AgPd5Cd2 (I4/mmm) | r2SCAN (remark: doubtful: the cell and its end members may not have kept one structure) | ΔH_mix relative to Ag3Cd (Pm-3m) and Pd3Cd (Pm-3m) -39.89 meV/atom